Crystal; Symmetry; System; Functional; Result; experiment
zirconium(IV) oxide; Pca2₁; substitutional Y on the Zr site, 1/8 substitution; DD-RSH-CAM; "calculated maximum gap around the Fermi energy 3.574 eV; calculated E_gap (HOMO-LUMO) 2.678 eV; net magnetic moment of the simulation cell (spin only) 1 μ_B; maximum local spin moment 0.542 μ_B"; undoped ZrO2 (phase not stated): band gap = 5.8 eV
Ag1 Bi1 Br2 S1; Cmcm; neutral Bi-on-Ag antisite defect, periodic cell with 30 atoms; HSE06+D3(BJ); "calculated maximum gap around the Fermi energy 1.055 eV; calculated E_gap (HOMO-LUMO) 0.000 eV"; -